DFT results

CeGd$_3$O$_6$ (Ia-3, no. 206) was studied in PBEsol, where its f → unoccupied band transition energy within Hubbard-I equals 2.6 eV. Within PBEsol, UGeTe$_4$ (Cmc2$_1$, no. 36) is found to have a f → unoccupied band transition energy within Hubbard-I of 3.5 eV. Nd3Os4Ge13 (Pm-3n) was studied in PBEsol, where its f → unoccupied band transition energy within Hubbard-I equals 4.9 eV. Eu$_2$Hf$_2$O$_7$ pyrochlore was studied in PBEsol, where its f → unoccupied band transition energy within Hubbard-I equals 8.5 eV. Within PBEsol, Sm$_6$Ge$_2$RuS$_{14}$ (P3, no. 143) is found to have a f → unoccupied band transition energy within Hubbard-I of 6.7 eV.